DFT results

PBEsol predicts that a single Ti adatom on the Au(100) surface (remark: the same calculation in r2SCAN+rVV10 missed its lab check on barriers; the adatom is metastable, as it's lower once it enters or rearranges the surface; functionals disagree on its spin) has a hopping diffusion barrier E_hop along the lowest-barrier direction of 1.237 eV and an exchange diffusion barrier with a surface atom of 0.114 eV.